4H-SiC [P63mc], Mg on C's site, 4H polytype, quasi-cubic (k) C site, neutral, Mg relaxed off the site, like an interstitial beside a vacancy, averaged over directions; PBEsol (partly with r2SCAN force constants) + T-matrix and Boltzmann transport (remark: the same calculation in r2SCAN missed its lab check; rough, as it's largely extrapolated to long waves; from a small supercell, whose images affect the defect strongly); lattice thermal conductivity κL (300 K, 1e21 defects/cm³): 56.2 W m⁻¹ K⁻¹